Computed values

Q: What does ωB97M-V//ωB97X-D3(BJ) give for the gas-phase DEA reaction TiH2F2 + e⁻ → TiHF2⁻ + H (remark: not checked against measurements)?
A: The thermochemical onset at 0 K is 1.19 eV.